Crystal  Space group  System  Functional  Remark  Result  expt.
InGaZnO4  Cmcm, #63  H(O) (3-fold site), dopant: H, 4.17%  DFT-HSE06  -  calculated largest eigenvalue gap in the neighborhood of the Fermi level 2.834 eV; calculated E_LUMO − E_HOMO 0.000 eV  undoped InGaZnO4 (phase not stated): band gap = 3.4 eV
MoSTe  P3m1  Se substituting for S (site 1 of 3), 1 in 12  optB88-vdW  doubtful: it includes the strain energy of another functional's geometry  energy of substitution 0.52 eV  -